First-principles data

We ran MACE-MPA-0 (machine-learned potential) on SrHfSb2 [R-3m] and found that its formation energy from the elements is -0.7 eV atom⁻¹. We ran MACE-MPA-0 (machine-learned potential) on TiFeCoIn [F-43m] and found that its formation energy from the elements is -0.1 eV atom⁻¹. When NiAg2Sn4 [C2/m] is calculated with PET-OMat-S (machine-learned potential), the formation energy from the elements is -0.1 eV atom⁻¹. We ran AM05 on Rh5GaP [P4/mmm] and found that its formation energy from the elements is -0.4 eV atom⁻¹. When KCoGaF6 [P312] is calculated with DFT (r2SCAN), the formation energy from the elements is -2.7 eV atom⁻¹. When TaMoN2 [Pmma] is calculated with DFT-LDA (remark: doubtful: it includes the strain energy of another functional's geometry), the formation energy from the elements is -1.1 eV atom⁻¹. We ran PET-OMat-S (machine-learned potential) on RhCo7 [Fm-3m] and found that its formation energy from the elements is 0.0 eV atom⁻¹. When InTeF [P-1] is calculated with vdW-DF (remark: doubtful: it includes the strain energy of another functional's geometry), the formation energy from the elements is -1.3 eV atom⁻¹.